First-principles data

1. hexagonal Ti-Nb-Co compound TiNbCo6 (P-6m2), neutral vacant Co site (VCo) (site 1 of 2), 24-atom cell: HSE06 N(E) within ~0.4 eV of E_F 0.400 states/eV per atom, electron spin polarization in an energy window around E_F -37.75 %, total magnetic moment per cell 16.3 μB, maximum spin magnetic moment on a single atom 1.602 μB
2. cubic Zr-Sc-Al compound ZrScAl6 (Fm-3m): r²SCAN N(E) within ~0.4 eV of E_F 0.319 states/eV per atom, mixing enthalpy with respect to Pm-3m ScAl3 and Pm-3m ZrAl3 -7.514 meV per atom
3. hexagonal Ni-Au-In compound Ni3AuIn2 (P-6m2): r2SCAN+rVV10 N(E) within ~0.4 eV of E_F 0.662 states/eV per atom
4. rutile vanadium dioxide, Sn incorporated on the vanadium sublattice (Sn_V), 1 in 8: MS-B86bl N(E) within ~0.4 eV of E_F 0.342 states/eV per atom, electron spin polarization in an energy window around E_F 99.72 %, total magnetic moment per cell 7 μB, maximum spin magnetic moment on a single atom 1.392 μB
5. BiIn2Sb3Te9 (P1): SG4 N(E) within ~0.4 eV of E_F 0.290 states/eV per atom
6. BeCdPb2As4 (C2): PBEsol N(E) within ~0.4 eV of E_F 0.154 states/eV per atom
7. cubic Pt-Zn compound PtZn3 (Pm-3m): MGGAC N(E) within ~0.4 eV of E_F 0.270 states/eV per atom
8. monoclinic WTi2SiC4 (Pm): HSE06 N(E) within ~0.4 eV of E_F 0.222 states/eV per atom